Calculated properties

Crystal, Symmetry, System, Theory, Remark, Magnetization M [μ_B/atom]
HfCrPt4, Pmmm, -, r2SCAN, not the ground state, 0.5
FeAu₇, "Fm3̄m, #225", -, BEEF-vdW, not the ground state, 0.4
CsCl-type CoZr, -, -, HSEsol, not the ground state, 0.5
VCo₃Al₂, "P4/mmm, #123", "+2.4% strain along the [001] axis, no transverse cell relaxation", HSE06, -, 0.5
Ti3Cu2Zn, P4/mmm, -, LAK, -, 0.4
EuZn₃In, "I4mm, #107", -, PBEsol+SOC, -, 1.4
MnBeGeSiAs₄, "I4̄, #82", -, HSE06, -, 0.6
MnAg₃S₄, "I4̄2m, #121", -, TM, -, 0.2
CsKFeGeTe₄, "I222, #23", -, r2SCAN+rVV10, -, 0.5
BaIrH6, R-3m, -, v2-sregTM, -, 0.1
ordered CsNa₀.₅Li₀.₅MnTe₂, "C222, #21", -, LC-ωPBE, not the ground state, 1.0
LaCo₂Al, "R3̄m, #166", in the unit cell of LaPd₂Al, AM05+SOC, -, 0.4